Crystal	Symmetry	Case	Theory	Calculated E_gap [eV]
CuInRb2Cl6	Fm-3m	(001) biaxial strain, ε = +2.4%	vdW-DF-C09	0.3
NaLaHfSnO6	I-4	+1.6% uniaxial strain along [110], other dimensions held	r²SCAN	4.7